ordered Ge₀.₇₅Si₀.₂₅ [P-4m2], -1% uniaxial strain along [001] by Tersoff (force field) => V/N 21.8 Å^3/atom
SrSnNbTiO6 [F-43m], +1.5% biaxial strain in the (001) plane by WC => electronic DOS in a window of about ±0.2 eV centered on the Fermi energy 0.271 states/eV per atom
Li₃MoF₆ [Fm-3m], at 15 GPa by DFT-PBEsol => calculated bandgap energy 1.14 eV
PtSSe, free-standing 2D crystal by DFT-PBEsol (remark: doubtful) => electron affinity (EA) 4.79 eV
Si₂CGe [Pmm2] by DFT-PBE => cell parameter a 3.451 Å, cell length b 3.583 Å, length of lattice vector c 5.113 Å, D_calc 3.699 g/cm^3, average nearest-neighbor distance 2.096 Å
MgCo2 [P63/mmc], spins ferromagnetic by WC => calculated bandgap energy 0.00 eV
HgS₂ [Pa-3] by PET-MAD-S 1.6 (machine-learned potential) (remark: doubtful: the cell is unstable against strain in DFT) => B_0 50 GPa
HfTa3Si8 [Amm2] by DFT-r2SCAN => electronic DOS in a window of about ±0.4 eV centered on the Fermi energy 0.376 states/eV per atom
hexagonal ReB₂ [P6₃/mmc], +2% uniaxial strain along [1-100], other dimensions held by DFT-PBEsol (remark: without LO-TO splitting) => highest-frequency Γ mode without LO–TO splitting 785 1/cm
wurtzite MgTe, +3% uniaxial strain along [1-100] by DFT-PBEsol => harmonic mean of the directional hole effective masses 0.436 m_0, energy relative to the unstrained structure 2.992 meV atom⁻¹, stress along the uniaxial loading direction (positive for tension) 0.993 GPa
AlTiNbO₆ [P4₂nm] by DFT-PBEsol => formation enthalpy -2.98 eV atom⁻¹
NbRuB [P-62m], +3% uniaxial strain along [11-20], other dimensions held by DFT-PBE (remark: doubtful) => energy relative to the unstrained structure 14.83 meV atom⁻¹
Ag₂PdH₄ [I4/mmm] by DFT-r2SCAN => calculated bandgap energy 0.00 eV
InGaSTe₂, free-standing 2D crystal, on the lattice of InSbSTe2 by HSEsol (remark: doubtful: this k-mesh is coarse for a metal) => electron work function 5.67 eV
CdBeSeTe [P3m1] by HSE06@PBE => calculated direct band gap 1.014 eV
ordered SnS₁.₆Se₀.₄ [P-3m1] by DFT-PBEsol (remark: doubtful: it includes the strain energy of another functional's geometry) => formation enthalpy -0.36 eV atom⁻¹